First-principles data

At the DFT-PBEsol level, InScY2N4 in P4/mmm, #123 shows a bulk modulus of 176 GPa.
At the DFT-PBEsol level, SnGdN in P4/nmm, #129 shows a bulk modulus of 49 GPa.
At the PET-OMAD-S+D3(BJ) (machine-learned potential) level, Ag2HfBr6 in P-31m shows a bulk modulus of 24 GPa.
At the DFT-HSE06 level, NbTaSc2O8 in P2, #3 shows a bulk modulus of 190 GPa.
At the EAM (force field) level, Al6WMoTi4 in C2/m, #12 shows a bulk modulus of 76 GPa.
At the SevenNet-0 (machine-learned potential) level, Li2GaRhO4 in P2/m shows a bulk modulus of 123 GPa.
At the GFN1-xTB (tight binding) level, AlGa4TlP6 in P3m1, #156 shows a bulk modulus of 62 GPa.
At the Stillinger-Weber (force field) level, Zn4SSeTe2 in Amm2 shows a bulk modulus of 82 GPa.